DFT results

At the vdW-DF-cx level, substitutional Cu on the Au site in tetragonal AuCo$_{2}$Hf$_{5}$ (space group I4/mcm, no. 140) (1 in 4) shows an electronic density of states near the Fermi level (within about 0.4 eV) of 0.979 states/eV per atom.

At the HSEsol level, substitutional Mn on the Ru site in tetragonal BaGe$_{2}$NiRu (space group I$\bar{4}$m2, no. 119) (1 in 5) shows an electronic density of states near the Fermi level (within about 0.4 eV) of 0.271 states/eV per atom.